Simulation summary

r2SCAN predicts that Mg6Pd5Pt (Cmmm) has a states at the Fermi level of 0.29 per eV per atom.

r2SCAN predicts that Ca8PdAu2 (Cm) has a states at the Fermi level of 0.69 per eV per atom.

r2SCAN predicts that TiCoRuSi (F-43m) has a states at the Fermi level of 0.32 per eV per atom.

r2SCAN gives MgHfCoIr (F-43m) a states at the Fermi level of 0.36 per eV per atom.

r2SCAN predicts that Y3Ir4Ge13 (Pm-3n) has a states at the Fermi level of 0.34 per eV per atom.

r2SCAN gives VMnAl2 (F-43m) a states at the Fermi level of 0.48 per eV per atom.

r2SCAN gives Ta2MoIr (P4/mmm) a states at the Fermi level of 0.52 per eV per atom.

r2SCAN predicts that Na4Yb2SiP4 (Cc) has a states at the Fermi level of 0.31 per eV per atom.

r2SCAN predicts that Zr4InC2Se (P-6m2) has a states at the Fermi level of 0.18 per eV per atom.

r2SCAN gives Y2NiGe4 (Amm2) a states at the Fermi level of 0.32 per eV per atom.

r2SCAN gives LaZn11Al (C2/m) a states at the Fermi level of 0.22 per eV per atom.

r2SCAN predicts that WPd2Cu (P4/mmm) has a states at the Fermi level of 0.46 per eV per atom.